Calculated properties

Within HSE06, N on O's site in BaCa(CO3)2 [P321] (site 6g at 0.19 0.51 0.64) (remark: further charges may be stable) is found to have a (0/−) charge transition level above the VBM of 2.65 eV and a (0/−) charge transition level below the CBM of 3.45 eV. Within r2SCAN with HSE06 band edges, the Li_Sr defect in GeO5Sr3 [P4/ncc, tetragonal] (site 8f at 0.06 0.94 0.25) (remark: further charges may be stable) is found to have a (0/−) charge transition level above the VBM of 1.32 eV and a (0/−) charge transition level below the CBM of 3.31 eV. The Sc_Zr defect in 1T-Se2Zr was studied in HSE06, where its (0/−) charge transition level above the VBM equals 0.00 eV and its (0/−) charge transition level below the CBM equals 0.96 eV. Within r2SCAN+rVV10 with HSE06 band edges, the S_i defect in HfS3Sn [Pnma, orthorhombic] (remark: further charges may be stable) is found to have a (0/2−) charge transition level above the VBM of 1.28 eV and a (0/2−) charge transition level below the CBM of 0.39 eV.